Calculated properties

Formula	Symmetry	Case	Theory	Remark	Result
CrF3(01-12) at its fivefold site	-	reaction Cr(CH3)3* → Cr vacancy + Cr(CH3)3(g) at a top Cr atom (originally bonded to 5 F), 1.27 nm² cell	r2SCAN+rVV10	not checked against measurements; a state may be metastable; includes a rearrangement of the surface	desorption energy (E_des) of the etch product 3.38 eV
wurtzite GaN	P63mc	P on N's site next to interstitial Ga, net spin 0 μB at charge +3 and 1 μB at charge +2, in a metastable form at charge +3	DFT-HSE06	one charge is never the lowest (negative U); from an extrapolated curve; such barriers missed their lab check, and real ones can be far lower	height of the crossing point above the initial-state minimum in the configuration coordinate diagram, electron capture at q = +3 0.30 eV
a-InZnO (In:Zn = 5:1)	-	O atom (bonded to 3 In; 2.53 Å from the defect) at interstitial H (charge -1; as a hydroxyl; nearest metals In at 2.5 Å, In at 2.6 Å, In at 2.6 Å, In at 2.8 Å and In at 2.9 Å)	HSE06 on r2SCAN geometries	such values missed their lab check; a learned potential made the glass; it may ionize in a larger cell; metals trap two of the electrons, and in HSE06 such forms are almost never as stable as charge +1	¹⁷O quadrupolar coupling constant C_Q 4.76 MHz
hydroxylated monoclinic ZrO₂ (001) facet with 7.5 μ-OH groups per nm²	-	O atom (in C6H17HfN2O; bonded to H and Hf, and to Zr of the surface) of the adsorbed product of the step O-Hf(NEtMe)3* + H2O → O-Hf(NEtMe)2(OH)* + HNEtMe (earlier: Hf(NEtMe)4 binds at O-H and loses NEtMe as HNEtMe), coverage 0.93 per nm²	r2SCAN ΔSCF on r2SCAN+rVV10 geometries	not checked against measurements; the product may have lower forms	O 1s core-level shift with respect to O bound to 2 H atoms in gaseous H₂O -3.18 eV; O 1s XPS shift due to initial-state effects, relative to O with 2 bonded H neighbors in H₂O vapor 0.13 eV; core-hole screening part of the O 1s CLS relative to O coordinated to 2 H in an isolated H₂O molecule -3.31 eV
hydroxylated α-cristobalite SiO₂(101) (single silanols, 4.9 OH/nm²)	-	band of the free N-H stretch of hydrogen-bonded NH2 bonded to Mo (one mode per cell) at the reacting site after the step O-MoOCl3* + NH3 → O-MoOCl2(NH2)* + HCl (earlier: MoOCl4 binds at O-H and loses Cl as HCl), 1.6 nm² cell	rev-vdW-DF2	the product may have lower forms	average length of the stretching bonds 1.024 angstrom
germanium (Ge)	-	nearest-neighbor V_Ge–In_Ge pair, at the measured lattice, charge -2, spin 1/2, about C2h symmetry, nucleus: Ge with 3 Ge at 2.46 to 2.49 Å and 1 In at 2.83 Å, 3.74 Å from the atom with the most spin, mean of 2 alike	DFT-HSE06	probably depends on the cell's size; sensitive to the k-mesh	site spin magnetisation (Voronoi-cell integration) -0.002 electrons; site-projected net spin of s character (PAW sphere) -0.002 electrons
dissociation of adsorbed HCOOH into adsorbed HCO and adsorbed OH on Ru(0001) bearing 1.9 1,3-cyclohexadiene molecules per nm²	-	1.59 nm² cell, chd: 1,3-cyclohexadiene	harmonic transition-state theory on RPBE//rev-vdW-DF2	an adsorbed state may be short-lived	log10 of the site-normalized backward rate constant in s⁻¹ at unit coverages, 300 °C 4.7
gaseous Mo(O)Me	-	name: methyloxomolybdenum	G0W0@ωB97X-D3(BJ)//ωB97X-D3(BJ)	not checked against measurements	binding energy of occupied level 13, counted from the highest, with levels of like energy grouped 21.9 eV; binding energy of occupied level 14, counted from the highest, with levels of like energy grouped 27.6 eV
CH3CHNH adsorbed on Pt(111)	-	-	RPBE//rev-vdW-DF2	the same calculation in rev-vdW-DF2 missed its lab check	adsorption energy (negative values indicate binding) -0.33 eV; formation energy referenced to gas-phase CH₄, NH₃ and H₂ 2.58 eV
initially bare amorphous HfO₂ surface with O replaced by 2 Cl (7.5 per nm²)	-	recoil ejection of HfCl3 from the surface, kick along the outward normal to the group HfCl3 as a whole, which has 3 Hf-Cl bonds to the surface and whose Hf lies 1.39 Å below the highest atom, 1.19 nm² cell at 0 K, one trajectory after a recoil of 4.456 eV, the departing fragment being the kicked atoms with any ligands that hung on them, less any that have broken away	r2SCAN molecular dynamics	a learned potential made the glass	rise of the departing fragment at 266.04 fs 3.51 angstrom; rise of the departing fragment at 317.03 fs 4.00 angstrom; rise of the departing fragment at 377.03 fs 4.52 angstrom; rise of the departing fragment at 437.03 fs 5.02 angstrom; rise of the departing fragment at 497.03 fs 5.51 angstrom; rise of the departing fragment at 560.03 fs 6.01 angstrom
aluminum trifluoride (AlF₃)	-	primary knock-on aluminum atom, α-AlF3 structure, bonded to 6 F, 176-atom cell at 0 K, kicked along [0.3 0.7 -1 0.59], 9° from pointing at a bonded neighbour, on a line that passes 0.3 Å from the F atom 1.8 Å ahead	r2SCAN molecular dynamics	-	max. KE of any other atom (E_PKA = 42.8 eV) 27.3 eV; max. KE of any other atom (E_PKA = 51.4 eV) 33.5 eV; max. KE of any other atom (E_PKA = 61.6 eV) 40.8 eV; max. KE of any other atom (E_PKA = 67.5 eV) 45.0 eV; max. KE of any other atom (E_PKA = 74 eV) 49.5 eV
Hf on Si's site near the interface of monoclinic HfO2(001) on amorphous SiO2	-	1.6 Å into the amorphous SiO2 from interface 2, at a site bonded to 4 O	DFT-HSE06	one site in one model; includes a wider rearrangement of the stack; this method missed its lab check; includes rebonding	vertical level above the valence band of monoclinic HfO₂, charge -1 to 0 4.19 eV; energy gained by relaxing the defect in charge state 0 from the geometry of charge state -1 1.47 eV; configuration coordinate displacement ΔQ for the 0/-1 transition 13.9 amu^½ Å
bare Rh(111)	-	O atom (in C10H10Co2O4; bonded to C, and to Rh of the surface) of reacted dicobalt hexacarbonyl tert-butylacetylene (split into C10H10Co2O4 (on Rh) and 2 × CO (on Rh)), coverage 1.01 per nm²	r2SCAN ΔSCF on r2SCAN+rVV10 geometries	not checked against measurements; other products may be lower	initial-state part of the O 1s shift (relative to O bonded to C in gaseous CCTBA, after adding the adsorbate-free surface's work function) -0.51 eV
molybdenum monocarbide (MoC)	P6̄m2	Bi impurity, rich limits set by the pure elements or spontaneous vacancies, ignoring other compounds	RPBE on r2SCAN geometries	the same calculation in r2SCAN missed its lab check; this route is in doubt	equilibrium activation energy Q for diffusion via Mo vacancies in the Mo-rich limit, measured from its lowest-energy site 7.68 eV; Q (V_Mo mechanism, equilibrium, C-rich, from the most stable site) 7.31 eV
4H-carborundum	-	nearest-neighbor Hᵢ–Be_Si pair, 4H polytype, charge 0, spin 1/2, on the quasi-cubic site of Si, about C1 symmetry, nucleus: Si with 4 C at 1.86 to 1.90 Å, 1.86 Å from the atom with the most spin	PBEsol on HSE06 geometries	-	site spin magnetisation (Voronoi-cell integration) 0.003 electrons
LiF (100)	-	ligand transfer F* + Al(CH3)2(OCH3) → OCH3* + AlF(CH3)2, which hands OCH3 to a top Li atom (originally bonded to 5 F), 1.18 nm² cell	HSE06-D3(BJ)//r2SCAN+rVV10	r2SCAN+rVV10 missed its lab check on barriers; a lower path may exist	forward activation barrier starting from the adsorbed reactant 1.39 eV; energy of the TS referenced to the separated reactants -0.36 eV; reverse activation barrier relative to the adsorbed products 0.86 eV; overall energy barrier, desorption included (largest energy rise from any state to any later state) 2.07 eV